Computed values

Sc$_{3}$AlO$_{6}$ [R-3]; HSE06; E$_{f}$ -3.59 eV per atom
Cs$_{2}$RbAg$_{3}$P$_{2}$ [R-3m]; r2SCAN+rVV10; lattice contribution to the thermal conductivity at 300 K, maximized over direction (Boltzmann equation, r2SCAN functional) 0.53 W m⁻¹ K⁻¹
LaCd$_{9}$Al$_{2}$ [I4$_{1}$/amd]; r2SCAN; E$_{f}$ -0.12 eV per atom
TaNb$_{2}$VTe$_{8}$ [R3m]; r2SCAN; mass density 6.95 g/cm^3; decomposition energy ΔE$_{d}$ (compound minus competing phases) 38 meV atom⁻¹; atomisation energy per atom 4.11 eV per atom; electronic density of states at the Fermi level N(E$_{F}$) 0.28 per eV per atom
YRh2Si [P63/mmc], (10-13) surface; r2SCAN; surface energy γ 1.79 J/m2
Y$_{2}$Sc$_{2}$Tl$_{2}$O [I4/mmm], temperature: 300, mass of: Tl, mass: 69.7; Boltzmann equation in r2SCAN, with Tl's mass set to 69.7; mean relative phonon linewidth at 300 K (BTE, r2SCAN, one element's mass changed) 1.36 %; relative coherence contribution to the lattice thermal conductivity at 300 K (BTE, r2SCAN, one element's mass changed) 1.82 %; four-phonon contribution to the total scattering rate of heat-carrying phonons at 300 K with one element's mass modified (BTE, r2SCAN) 11.9 %; mean free path Λ$_{50}$ at which the normalized cumulative κ$_{lat}$ reaches 0.5 (r²SCAN BTE, one element's mass modified, T = 300 K) 42.0 nm
K$_{2}$CuNbS$_{4}$ [Fddd]; HSEsol; calculated band gap 3.02 eV
Cr2B3 [Cmcm], (170) surface; r2SCAN; surface energy γ 2.39 J/m2
ScVO$_{2}$(SeO$_{3}$)$_{2}$ [P2$_{1}$/c]; AMSET without the carriers' screening of phonons (r2SCAN's bands fitted to HSE06's, with spin-orbit coupling); AMSET thermopower at n = 10¹⁹ cm⁻³ and T = 900 K -582 uV/K; intrinsic electron–polar-phonon scattering rate at 900 K 414.4 per ps; ratio of POP to total scattering rate for electrons in the pristine crystal at T = 900 K 60 %
Na$_{2}$HfSi$_{2}$O$_{7}$ [P-1]; r2SCAN; magnetization M 0.00 μ_B/atom
Zn$_{2}$GeS$_{4}$ [I-42m], temperature: 300; PBEsol; κ$_{lat}$,c (300 K, BTE, PBEsol) 15.46 W m⁻¹ K⁻¹
cubic BP; full matrix elements in PBEsol, on HSE06's bands; μ$_{h}$ from full matrix elements 1100 cm²/Vs
Cu$_{3}$GaTe$_{4}$ [I-42m], temperature: 300, grain: 20; Boltzmann equation in r2SCAN+rVV10; average phonon linewidth-to-frequency ratio at 300 K from the Boltzmann transport equation with r2SCAN 1.15 %; relative coherence contribution to the lattice thermal conductivity at 300 K (BTE, r2SCAN) 0.91 %
CsYZnTe$_{3}$ [Cmcm]; HSE06; maximum directional lattice thermal conductivity κ$_{lat}$ at T = 300 K (BTE with HSE06 force constants) 1.36 W m⁻¹ K⁻¹
Rb$_{2}$Ag$_{3}$In [Pmma]; r2SCAN; magnetization M 0.00 μ_B/atom
monoclinic Ba$_{2}$BiTaO$_{6}$; G0W0 from r2SCAN (with r2SCAN's spin-orbit coupling added); minimum vertical band gap from one-shot GW with spin-orbit coupling 3.33 eV; calculated offset of the smallest direct gap above the band gap in G0W0 with SOC 0.06 eV